Simulation summary

Formula; Space group; Theory; Result
Sc2Ti2Ge2C; I4/mmm, no. 139; r²SCAN; "site-resolved magnetic moment (Sc) 0.15 Bohr magnetons; site-resolved magnetic moment (Ti) 0.35 Bohr magnetons; site-resolved magnetic moment (Ge) -0.05 Bohr magnetons; site-resolved magnetic moment (C) -0.07 Bohr magnetons"
BaCd2F7; I4/mmm; r²SCAN; site-resolved magnetic moment (Cd) 0.03 Bohr magnetons
Fe11Si; Cmmm, no. 65; r²SCAN; site-resolved magnetic moment (Si) -0.13 Bohr magnetons
CoAuSn4; P4/mmm, no. 123; r²SCAN; site-resolved magnetic moment (Co) 0.66 Bohr magnetons
Mn2Co2Ir2AlSi; P-4m2, no. 115; r²SCAN; "site-resolved magnetic moment (Co) 1.33 Bohr magnetons; site-resolved magnetic moment (Ir) 0.15 Bohr magnetons; site-resolved magnetic moment (Al) -0.07 Bohr magnetons; site-resolved magnetic moment (Si) -0.05 Bohr magnetons"
CaMnCoGe2; I-4m2; r²SCAN; "site-resolved magnetic moment (Mn) 3.36 Bohr magnetons; site-resolved magnetic moment (Co) -1.15 Bohr magnetons; site-resolved magnetic moment (Ge) -0.06 Bohr magnetons"
Sr3Mn2RuO9; P-3m1; r²SCAN+U; "site-resolved magnetic moment (Mn) 3.03 Bohr magnetons; site-resolved magnetic moment (Ru) -1.42 Bohr magnetons"
K3Na3CrBr8; C2/m; r²SCAN+U+rVV10; site-resolved magnetic moment (Cr) 3.62 Bohr magnetons
ScTiAl4; F-43m, no. 216; r²SCAN; "site-resolved magnetic moment (Sc) 0.05 Bohr magnetons; site-resolved magnetic moment (Ti) 0.85 Bohr magnetons; site-resolved magnetic moment (Al) -0.03 Bohr magnetons"
RbAlUS4; P-1, no. 2; r²SCAN+rVV10; site-resolved magnetic moment (U) 1.92 Bohr magnetons
MgFeTiO4; P41, no. 76; r²SCAN+U; "site-resolved magnetic moment (Fe) 3.44 Bohr magnetons; site-resolved magnetic moment (Ti) 0.05 Bohr magnetons"
HfZrAu4; P4/mmm, no. 123; r²SCAN; "site-resolved magnetic moment (Hf) -0.09 Bohr magnetons; site-resolved magnetic moment (Zr) 0.22 Bohr magnetons"
Fe4CuZn4; I4/mmm; r²SCAN; "site-resolved magnetic moment (Fe) 2.76 Bohr magnetons; site-resolved magnetic moment (Zn) -0.05 Bohr magnetons"
RbEuBi; P4/nmm, no. 129; r²SCAN+rVV10; "site-resolved magnetic moment (Eu) 6.93 Bohr magnetons; site-resolved magnetic moment (Bi) -0.07 Bohr magnetons"
Tl3Br7F; Cm, no. 8; r²SCAN+rVV10; site-resolved magnetic moment (F) 0.03 Bohr magnetons
RbTl2WF6; C2/m, no. 12; r²SCAN+U; site-resolved magnetic moment (W) 1.50 Bohr magnetons
Nb5CrMn4; P4/mmm, no. 123; r²SCAN; site-resolved magnetic moment (Cr) 1.00 Bohr magnetons
Cu3MgNi4O12; Im-3, no. 204; r²SCAN+U; "site-resolved magnetic moment (Cu) 0.10 Bohr magnetons; site-resolved magnetic moment (Ni) 0.98 Bohr magnetons; site-resolved magnetic moment (O) -0.11 Bohr magnetons"
C16H28MnN10O10; P-1, no. 2; r²SCAN+rVV10; site-resolved magnetic moment (Mn) 4.25 Bohr magnetons
CsInNpSe3; P21/m, no. 11; r²SCAN+rVV10; site-resolved magnetic moment (Np) 3.50 Bohr magnetons
TlCrS2; R3m, no. 160; r²SCAN; site-resolved magnetic moment (Cr) 2.82 Bohr magnetons
MoNi12Ga3; P4/mmm, no. 123; r²SCAN; site-resolved magnetic moment (Mo) -0.04 Bohr magnetons
La3VN5; I4/mcm, no. 140; r²SCAN; site-resolved magnetic moment (V) -0.04 Bohr magnetons
Cm2SiI2; P-3m1, no. 164; r²SCAN+rVV10; "Cm local moment m_Cm 6.79 Bohr magnetons; site-resolved magnetic moment (Si) -0.16 Bohr magnetons; site-resolved magnetic moment (I) -0.03 Bohr magnetons"